La$_2$Sn$_2$SiO$_9$ (space group C2/m)
functional: r²SCAN
magnetic moment per atom: 0.0 μB per atom

BaSiTeO$_6$ (space group P312)
functional: HSE
calculated minimum direct band gap: 5.62 eV